DFT results

rev-vdW-DF2 gives the reaction Al(C2H5)(acac)* → Al(acac)* + C2H5* on Al-terminated NiAl(100) (acac: acetylacetonate) (remark: this method missed its lab check; the barrier may be far too high, as the top wasn't joined to the reactant; no saddle, as the path falls straight to the products) an energy barrier of the proposed pathway from the adsorbed reactant of 1.05 eV.